{"compound": "1T-TiTe₂", "method": "DFT-PBEsol", "lattice constant a [Å]": 3.699, "lattice constant c [Å]": 6.430, "experimental value": "a = 3.764 Å (CdI2 type, X-ray diffraction)"}